compound & case & theory & remark & Pt 4f7/2 core-level binding energy (CLBE, Fermi-level reference, aligned to one measured peak) [eV] & XPS chemical shift of Pt 4f7/2 from the substrate component [eV] \\
\hline
bare Pt(111) slab & surface Pt atom (bonded to 9 Pt, and to As of the adsorbate; 0.1 Å above the adsorbate-free surface's top heavy atom) beside intact adsorbed AsH3, surface coverage 0.94 nm⁻² & RPBE ΔSCF on r2SCAN+rVV10 geometries & its lab check passed, but had no case like this; at best metastable, as a reacted form is lower & 71.58 & 0.52 \\